When monoclinic Cd2Mg2TeSe3 (space group C2) is calculated with r²SCAN, the crystal density is 4.55 g/cm^3, the E_compound − E_competing phases is 40 meV per atom and the cohesion energy is 2.96 eV/atom.

We ran r2SCAN+U on Nb4VO12 (space group P1) and found that its rigidity modulus is 57 GPa and its modulus of elasticity is 142 GPa.

When a (001)-oriented surface of orthorhombic Pd5BaSi2 (space group Immm) is calculated with r²SCAN, the work function φ is 2.57 eV.

When MnPd5 (space group P-62m) is calculated with r²SCAN, the crystal density is 10.86 g/cm^3, the E_compound − E_competing phases is 30 meV per atom, the cohesion energy is 4.19 eV/atom and the N(EF) is 0.76 per eV per atom.

We ran r²SCAN on tetragonal Ca8As5Br (space group I-4) and found that its atomic volume is 25.8 Å3/atom.

We ran r²SCAN on orthorhombic PbTi3C (space group Cmcm) and found that its incompressibility is 129 GPa.

We ran r²SCAN on monoclinic V2TiC3 (space group C2/m) and found that its crystal density is 5.55 g/cm^3, its E_compound − E_competing phases is 44 meV per atom, its cohesion energy is 6.83 eV/atom and its N(EF) is 0.46 per eV per atom.

When monoclinic MoVTi3 (space group P21/m) is calculated with r²SCAN, the formation energy per atom is -0.05 eV/atom.